DFT results

α-cristobalite SiO2(101) with 4.9 single silanols per nm², band of the O-H stretch of hydrogen-bonded OH bonded to Si (the lower in wavenumber of 2 such; one mode per cell) at the reacting site after the step O-H* + SiPh(OMe)3 → O-SiPh(OMe)2* + MeOH, 1.6 nm² cell / rev-vdW-DF2 (remark: the product may have lower forms) / ⟨d⟩ of the stretching bonds 0.996 angstrom